* antipolar o-HfO₂ (Pbca) with 6.25% Gd cation substitution compensated by 1.56% vacancies on the O sublattice, +1% biaxial strain relative to the polar phase's (001) plane, lowest-energy orientation for this phase, one Hf₃₀Gd₂O₆₃ SQS cell: r2SCAN+rVV10 average QTAIM atomic charge of Gd 2.21 e, average QTAIM atomic charge of Hf 2.73 e, average QTAIM atomic charge of O -1.37 e